{"formula": "SnSTe", "sg": "P6_3mc", "case": "ε_[1-100] = +2%, uniaxial", "xc": "rVV10", "electronic density of states near the Fermi level (within about 0.2 eV) [states/eV per atom]": 0.393, "strain energy [meV atom⁻¹]": 0.479, "σ (uniaxial, tension positive) [GPa]": 0.436}